| Crystal | Symmetry | System | Functional | Remark | Result |
|---|---|---|---|---|---|
| amorphous In-Ga-Zn oxide (In:Ga:Zn = 2:1:1) | - | H atom (neighbours Ga at 1.57 Å (which has 3 O); nearest O at 2.59 and 2.72 Å) at interstitial H (charge -1; as H on metal; nearest metals Ga at 1.6 Å, Zn at 2.4 Å, In at 2.7 Å, In at 3.3 Å and In at 3.3 Å) | r2SCAN | such values missed their lab check, which had only other elements; a learned potential made the glass; usually not the lowest form at this charge | quadrupolar coupling C_Q(²H) 0.074 MHz; EFG asymmetry parameter η 0.07 |
| anatase (TiO2) | - | Br-for-O substitution | r²SCAN with HSE06 band edges | the host's gap is unsure; this method missed its lab check | E(5+/3+) - E_VBM 1.11 eV; E_CBM - E(5+/3+) 2.53 eV; E(3+/+) - E_VBM 1.46 eV; E_CBM - E(3+/+) 2.17 eV |
| uncovered Ru(0001) substrate | - | one impact of a neutral 5 eV O atom, incident along the normal, aimed at a point 0.1 Å from the highest Ru atom, on a line that passes 0.10 Å from Ru at the top and 1.48 Å from Ru 2.0 Å below the top, slab at 0 K, at the moment of the greatest force on the projectile | r²SCAN+rVV10 on r²SCAN geometries | not checked against measurements; one trajectory, not a mean | potential energy U, with U = 0 for the slab at rest and the projectile infinitely far away 4.09 eV |
| CH2CHCHC* → CHCHCHC* + H* on Mo(110) | - | - | optB88-vdW//rev-vdW-DF2 | not checked against measurements | ΔE_rxn (species adsorbed separately) -0.64 eV |
| bixbyite In2O3 | Ia-3 | Al on In's site, S6-symmetric In site, charge +2, no free-carrier scattering | PBEsol (partly with r²SCAN force constants) + T-matrix and Boltzmann transport | the same calculation in r2SCAN missed its lab check on dopants that give free carriers; the defect's scattering is probably a little low; rough, as it's largely extrapolated to long waves; rough, as an atom is too loosely held to be harmonic | lattice thermal conductivity (LTC) with 1 × 10^21 defects/cm^3 at T = 300 K 4.67 W/mK |
| amorphous WO3, OH coverage 4.1 nm⁻² (native WOx model) | - | reaction OH* + Hacac → acac* + H2O (Hacac = acetylacetone (enol)), 1.46 nm² cell, gas at 10 Pa | transition-state theory on rev-vdW-DF2//r²SCAN+rVV10 | not checked against measurements; one patch of a glass that a learned potential made; other bonds change too; with estimated vibrations | E_a for desorption of the gaseous product (Arrhenius, 250 °C) 0.43 eV; 250 °C desorption rate constant of the gaseous product, as log10(k/s⁻¹) 12.3 |
| the aqueous cleavage of the In-P bond of InCl2(H2O)-PH2 (a cluster model of InP) by HCl | - | 3 further explicit waters, etchant at 1 mol/L, its parts already together, a path on which the metal first binds the new group | ωB97M-V/SMD//B3LYP-D4 | this method missed its lab check; the change with temperature is unreliable; the metal has fewer neighbors than in many solids, so may react far more easily than its film; the metal may hold too few waters; ωB97M-V's barriers on metals are below measured ones | activation free energy at 80 °C (largest rise from the reactants or any earlier minimum) 49.7 kJ mol⁻¹; log10 of the Eyring rate constant per bond (s⁻¹) at 80 °C and 1 M preassociated etchant 5.5 |
| LaF3(0001) | - | top La atom (originally bonded to 9 F) carrying 1 H (the surface has 1 F fewer), 1.33 nm² cell | r²SCAN+rVV10 | - | La Bader charge 2.33 e; outward relaxation of the La atom -0.01 Å; d_min(La–surface) 2.37 Å; no. of La-surface bonds left 8 |
| hexagonal BN | - | K interstitial | HSE06 | a lower state may be missing; the host's gap may be too narrow; this method missed its lab check | E(+/0) - E_VBM 5.08 eV; E_CBM - E(+/0) 0.44 eV |
| Ir on Zr's site in amorphous Cu50Zr50 | - | mean over sites | RPBE on r²SCAN geometries | not checked against measurements; a learned potential made the glass; only 1 site gave a value | ΔE_sub, reference: bulk Ir, bulk Zr -0.59 eV |
| wurtzite ZnO | - | Cu-N pair (Cu(Zn)–N(O)), charge +2, spin 1, about Cs symmetry, nucleus: Zn with 4 O at 1.92 to 2.11 Å, 2.72 Å from the atom with the most spin, mean of 2 alike | HSE06 | - | ⁶⁷Zn quadrupolar coupling constant C_Q 32.1 MHz; EFG asymmetry parameter η 0.18; Voronoi atomic spin population ρ 0.009 electrons; atomic s spin population ρ_s (PAW sphere) 0.001 electrons; net p-electron spin within the atom's projector augmented-wave sphere 0.003 electrons; d-orbital spin population in the atom's PAW sphere 0.004 electrons |
| H loss from adsorbed SiH3N(C(CH3)(NCH(CH3)2))(CH(CH3)2) to give SiH2N(C(CH3)(NCH(CH3)2))(CH(CH3)2)* and H* on the Si termination of NiSi2(111) | - | - | optB88-vdW//rev-vdW-DF2 | the same calculation in rev-vdW-DF2 missed its lab check | activation energy (E_a) relative to the adsorbed reactant state 0.84 eV; E_TS − E(gas-phase reactant) -0.01 eV |
| layer of atomic F on the Al/Sc-terminated Al3Sc(111) surface | - | 4.6 F atoms/nm² | rev-vdW-DF2 | this method missed its lab check on pure metals | mean adsorption energy per F atom (F taken from gaseous HF minus ½ H2, negative if exothermic) -1.80 eV |
| polar orthorhombic (Pca21) Hf0.5Zr0.5O2 with Ti on 6.25% of the cation sites | - | clamped to the polar phase's (111) plane at +2% biaxial strain, in its own lowest orientation, one quasi-random Hf15Zr15Ti2O64 cell | r²SCAN+rVV10 | not checked against measurements | pseudocubic lattice parameter, shortest axis 5.056 Å; length of the middle pseudocubic axis 5.078 Å; largest of the three pseudocubic cell lengths 5.306 Å |
| one Ru atom on free-standing pristine monolayer 1T-HfSe2 | - | - | RPBE on r²SCAN+rVV10 geometries | the same calculation in r2SCAN+rVV10 missed its lab check; may not be converged | depth of the deepest binding site below the free-atom energy (positive if bound) 3.87 eV; energy at the penetration transition state, referenced to the free atom -2.36 eV |
| Si-I | - | Pd at a substitutional site, neutral | r2SCAN | rough, as its electronic state depends on the k-points; rough, as an atom is too loosely held to be harmonic | harmonic palladium–silicon stretch constant for the 2 closest silicon atoms 7.7 eV/Å²; Pd–Si stretching force constant for the 3rd to 4th nearest Si atoms 6.1 eV/Å² |
| P6_3mc ZnO with a substitutional F_O concentration of 8.8×10²⁰ cm⁻³ (2.08% of O sites) | - | periodic array of neutral dopants, at the undoped r2SCAN lattice, no spin-orbit coupling | r2SCAN | not checked against measurements | Fermi energy referenced to the CBM (RBA, dopant-free host, same electron density) 1.060 eV; DOS(E_F) of the pristine host under equivalent rigid-band electron doping 1.7e+21 per eV per cm³ |
| indium gallium oxide (amorphous, 1 In per 5 Ga) | - | O atom (neighbours Ga at 1.88 Å (which has 3 O), Ga at 1.89 Å (4 O), In at 2.19 Å (5 O); 2.31 Å from the defect) at an O vacancy holding one H (charge 0; as H on metal; the missing O was bonded to 1 In and 3 Ga; nearest metals Ga at 1.9 Å, Ga at 2.1 Å, In at 2.3 Å, Ga at 2.3 Å and In at 3.5 Å) | r2SCAN | a learned potential made the glass; it may ionize in a larger cell; this form is never the stable one in HSE06 | s contribution to the local spin moment in the PAW sphere 0.008 electrons; α minus β p-electron population in the atom's PAW sphere 0.040 electrons |
| bare Cu(100) | - | ordered monolayer of the sulfonic acid C12H26O3S (R-SO3H → RSO3* + ½ H2, R = dodecyl), 4.51 molecules per nm², 2 per cell | rev-vdW-DF2 | this kind of calculation missed its lab check | height of the monolayer's topmost atom above that of the uncoated surface, excluding hydrogen atoms 15.4 Å |
| Hf-for-S substitution in a freestanding 2H-phase WS2 monolayer | - | - | HSE06 | such sites, shapes and spins missed their lab check | μ_spin, net, at charge -1 1 Bohr magnetons; minimum Hf–W distance for defect charge -1 2.72 Å; Bader charge of Hf for the defect in charge state -1 1.27 e |
| amorphous In-Ga-Zn oxide (In:Ga:Zn = 2:1:3) | - | O atom (neighbours Zn at 2.03 Å (which has 4 O), Zn at 2.09 Å (4 O), In at 2.20 Å (4 O), In at 2.20 Å (6 O); 4.89 Å from the defect) at an O vacancy holding one H (charge 0; as H on metal; the missing O was bonded to 2 In and 1 Zn; nearest metals Zn at 1.8 Å, In at 2.1 Å, In at 2.3 Å, In at 3.4 Å and Zn at 3.4 Å) | HSE06 on r²SCAN geometries | not checked against measurements; a learned potential made the glass; it may ionize in a larger cell; this form is never the stable one in HSE06 | contact hyperfine parameter for O-17 -60.5 MHz; ¹⁷O hyperfine principal value (smallest in magnitude) -49.8 MHz; intermediate-magnitude ¹⁷O A-tensor principal component -49.9 MHz; oxygen-17 principal hyperfine parameter A of largest magnitude -81.8 MHz |
| 4H-SiC | P6_3mc | C vacancy, 4H polytype, charge +1, spin 1/2, on the quasi-cubic site of C, about Cs symmetry, nucleus: Si with 3 C at 1.86 to 1.90 Å, 3.24 Å from the atom with the most spin, mean of 2 alike | r²SCAN on HSE06 geometries | the isotropic part lacks core polarization | isotropic hyperfine interaction with the ²⁹Si nucleus -139 MHz; ²⁹Si anisotropic HFCC A_aniso (A∥ = A_iso + 2A_aniso) -16.2 MHz |
| gaseous H2S | - | name: hydrogen sulfide | binary-encounter-Bethe (BEB) theory on Hartree-Fock orbitals with an ωB97M-V threshold | not checked against measurements | total electron impact ionisation cross-section at 12 eV 0.261 Å²; total electron impact ionisation cross-section at 15 eV 0.840 Å²; total electron impact ionisation cross-section at 20 eV 1.98 Å²; total electron impact ionisation cross-section at 30 eV 3.40 Å²; total electron impact ionisation cross-section at 50 eV 4.39 Å²; total electron impact ionisation cross-section at 70 eV 4.47 Å² |
| indium zinc oxide (amorphous, 1 In per 5 Zn) | - | O atom (bonded to 4 Zn; 3.30 Å from the defect) at an O vacancy holding one H (charge -1; as H on metal; the missing O was bonded to 4 Zn; nearest metals Zn at 1.8 Å, Zn at 1.9 Å, Zn at 2.1 Å, Zn at 2.7 Å and Zn at 3.1 Å) | r2SCAN | such values missed their lab check; a learned potential made the glass; it may ionize in a larger cell; metals trap two of the electrons, and in HSE06 such forms are almost never as stable as charge +1 | C_Q (e²qQ/h) of ¹⁷O 1.82 MHz; EFG asymmetry parameter η 0.86 |